{"formula": "osmium", "sg": "P6₃/mmc, hexagonal", "case": "1/3[-12-10](10-10) slip, under 2% tensile biaxial strain in the plane", "xc": "PBEsol on r²SCAN geometries", "remark": "not checked against measurements; the true top may lie between two points", "unstable stacking fault energy (also relaxed sideways) [mJ/m²]": 1600}
{"formula": "beryllium telluride", "sg": "F-43m, cubic", "case": "1/2[1-10](111) slip, in the glide set", "xc": "DFT (r2SCAN)", "remark": "not checked against measurements", "unstable stacking fault energy (relaxed only along the normal) [mJ/m²]": 2668, "fraction of the slip at the energy's maximum (relaxed only along the normal)": 0.5, "greatest restoring stress (relaxed only along the normal) [GPa]": 23.93}
{"formula": "indium nitride", "sg": "P6₃mc, hexagonal", "case": "1/3[-12-10](10-10) slip, between atomic planes 2.03 Å apart, under 2% tensile biaxial strain in the plane", "xc": "LDA on r²SCAN geometries", "remark": "not checked against measurements", "unstable stacking fault energy (relaxed only along the normal) [mJ/m²]": 1640}
{"formula": "beryllium oxide", "sg": "P6₃mc, hexagonal", "case": "1/3[-1-123](11-22) slip, between atomic planes 0.86 Å apart", "xc": "LDA on r²SCAN geometries", "remark": "not checked against measurements", "unstable stacking fault energy (also relaxed sideways) [mJ/m²]": 3172}
{"formula": "aluminum nitride", "sg": "P6₃mc, hexagonal", "case": "1/3[-12-10](10-10) slip, between atomic planes 0.90 Å apart, between its closer planes", "xc": "LDA on r²SCAN geometries", "remark": "not checked against measurements", "unstable stacking fault energy (also relaxed sideways) [mJ/m²]": 3872}
{"formula": "silicon carbide", "sg": "P6₃mc, hexagonal", "case": "1/3[2-1-10](0001) slip, 4H polytype, in the shuffle set, under 3% tensile strain along the plane's normal, counting the work against that constant stress", "xc": "HSE06 on r²SCAN geometries", "remark": "not checked against measurements", "unstable stacking fault energy (also relaxed sideways) [mJ/m²]": 3949}
{"formula": "germanium", "sg": "Fd-3m, cubic", "case": "1/2[1-10](111) slip, in the shuffle set, with 2×10²⁰ free holes per cm³", "xc": "LDA on r²SCAN geometries", "remark": "not checked against measurements", "unstable stacking fault energy (also relaxed sideways) [mJ/m²]": 1169}
{"formula": "indium arsenide", "sg": "P6₃mc, hexagonal", "case": "1/3[2-1-10](0001) slip, in the shuffle set", "xc": "HSE06 on r²SCAN geometries", "remark": "not checked against measurements; the cell has little or no gap", "unstable stacking fault energy (also relaxed sideways) [mJ/m²]": 827}
{"formula": "cobalt disilicide", "sg": "Fm-3m, cubic", "case": "slip on (001) with slip vector [100], between atomic planes 1.29 Å apart, under 3% compressive strain along the plane's normal, counting the work against that constant stress", "xc": "RPBE on r²SCAN geometries", "remark": "not checked against measurements", "unstable stacking fault energy (relaxed only along the normal) [mJ/m²]": 2056}
{"formula": "gallium antimonide", "sg": "F-43m, cubic", "case": "1/2[1-10](110) slip", "xc": "PBEsol on r²SCAN geometries", "remark": "not checked against measurements", "unstable stacking fault energy (relaxed only along the normal) [mJ/m²]": 1067}
{"formula": "copper dialuminide", "sg": "I4/mcm, tetragonal", "case": "1/2[1-11](121) slip, between atomic planes 1.17 Å apart", "xc": "RPBE on r²SCAN geometries", "remark": "not checked against measurements", "unstable stacking fault energy (relaxed only along the normal) [mJ/m²]": 872}
{"formula": "ZnSe", "sg": "F-43m", "case": "slip by 1/6[11-2] on (111), in the glide set, with 2×10²⁰ free electrons per cm³", "xc": "LDA on r²SCAN geometries", "remark": "not checked against measurements", "unstable stacking fault energy (relaxed only along the normal) [mJ/m²]": 818, "fault energy after the whole slip (relaxed only along the normal) [mJ/m²]": 25.0}
{"formula": "CdS", "sg": "P63mc", "case": "slip by 1/3[-1-123] on (11-22), between atomic planes 1.34 Å apart", "xc": "PBEsol on r²SCAN geometries", "remark": "not checked against measurements", "unstable stacking fault energy (relaxed only along the normal) [mJ/m²]": 959}
{"formula": "CuBe", "sg": "Pm-3m, cubic", "case": "1/2[1-11](110) slip", "xc": "DFT (r2SCAN)", "remark": "not checked against measurements", "unstable stacking fault energy (also relaxed sideways) [mJ/m²]": 746, "fraction of the slip at the energy's maximum (also relaxed sideways)": 0.5}
{"formula": "gallium phosphide", "sg": "F-43m, cubic", "case": "1/2[1-10](110) slip", "xc": "DFT (r2SCAN)", "remark": "not checked against measurements", "unstable stacking fault energy (relaxed only along the normal) [mJ/m²]": 1926, "fraction of the slip at the energy's maximum (relaxed only along the normal)": 0.5, "greatest restoring stress (relaxed only along the normal) [GPa]": 16.72}
{"formula": "Ru", "sg": "P63/mmc", "case": "slip by 1/3[-12-10] on (10-10), under 3% tensile strain along the plane's normal, counting the work against that constant stress", "xc": "DFT (r2SCAN)", "remark": "not checked against measurements", "unstable stacking fault energy (also relaxed sideways) [mJ/m²]": 877, "fraction of the slip at the energy's maximum (also relaxed sideways)": 0.34}